r2SCAN molecular dynamics run on graphite cut parallel to the (0001) plane, one impact of a neutral 5 eV Ar atom, incident at 45° from the normal, on a line that passes 1.47 Å from C at the top and 0.92 Å from C at the top, slab at 0 K, at the moment of the greatest force on the projectile (remark: the total energy wasn't well conserved; one trajectory, not a mean) finished: projectile kinetic energy = 2.57 eV
harmonic transition-state theory on rev-vdW-DF2 run on reaction Mo((CH3)3CN)Cl* → MoCl* + (CH3)3CN* on Mo(110) (remark: this method missed its lab check on barriers; the saddle is mainly another motion than the bond's breaking) finished: log10(kf/s⁻¹) at 200 °C = 5.9, log10(kf/s⁻¹) at 300 °C = 7.0, log10(kf/s⁻¹) at 400 °C = 7.8, log10(k_rev/s⁻¹) at 300 °C, per site at unit coverages = 6.1
ωB97M-V//ωB97X-D3(BJ) run on the gas-phase dissociation BOCl⁻ → BO⁻ + Cl (remark: not checked against measurements) finished: energy of dissociation at 0 K = 2.71 eV
HSE06 on r2SCAN geometries run on amorphous InGaZnO_x (In/Ga/Zn molar ratio 10/1/1), In atom (bonded to 6 O; 2.96 Å from the defect) at interstitial H (charge -1; as H on metal; nearest metals In at 2.0 Å, In at 2.0 Å, In at 2.5 Å, In at 3.0 Å and Zn at 3.1 Å) (remark: such values missed their lab check, which had only other elements; a learned potential made the glass; usually not the lowest form at this charge) finished: ¹¹⁵In C_Q = -141 MHz
r2SCAN+rVV10 run on SiH4 on clean amorphous HfO2, coverage 0.84 per nm², reacted: split into SiH3 (on O) and H (on Hf), 1 Si-H bond opened (remark: not checked against measurements; one small patch, and a learned potential made the glass; other products may be lower) finished: ΔE_ads, reactive, from the gas phase (exothermic < 0) = -1.50 eV
PBEsol (partly with r2SCAN force constants) + T-matrix and Boltzmann transport run on c-boron phosphide, Ti replacing B (TiB), charge +1, Ti relaxed off the site, no free-carrier scattering, 1e20 defects/cm³ (remark: the same calculation in r2SCAN missed its lab check on dopants that give free carriers; from a small supercell, whose images affect the defect strongly) finished: κL at 200 K = 242 W/m·K, κL at 400 K = 113 W/m·K, κL at 600 K = 81.3 W/m·K
r2SCAN+rVV10 + SOC run on a vacancy of Ga in free-standing monolayer GaSe (remark: such values missed their lab check) finished: (1+/0) charge transition level above the VBM = 0.17 eV, (1+/0) charge transition level below the CBM = 2.39 eV, position of the +1/0 defect transition level relative to E_vac = -5.88 eV, (0/1−) charge transition level above the VBM = 0.68 eV, (0/1−) charge transition level below the CBM = 1.89 eV, position of the 0/-1 defect transition level relative to E_vac = -5.38 eV
CCSD(T)//PBE0-D3(BJ) run on gas-phase reaction Si2H6 + H2O → SiH2(SiH3)(OH) + H2 finished: reaction enthalpy change, ΔH_rxn (298 K) = -63.7 kJ/mol